DFT results

Task: estimate the GGA-PBE result for the neutral Ti vacancy (VTi) (site 1 of 4) in trigonal Ti2NbAlC2 (space group P3m1, No. 156) (48-atom supercell) (remark: doubtful: the average over energy may be far from the value at the Fermi level itself, and can even change the other way).
Answer: N(E) within ~0.4 eV of EF 0.393 states/eV per atom

Task: estimate the GGA-PBEsol result for a neutral Pt vacancy in B20 AlPt (space group P213) (32-atom cell) (remark: doubtful).
Answer: N(E) within ~0.4 eV of EF 0.199 states/eV per atom